DFT results

We ran PBE0-D3(BJ)//ωB97X-D3(BJ) on the gas-phase ligand exchange TiI4 + Al(CH3)3 → Ti(CH3)I3 + Al(CH3)2I (remark: not checked against measurements) and found that its reaction enthalpy at 298 K is -4.5 kJ/mol.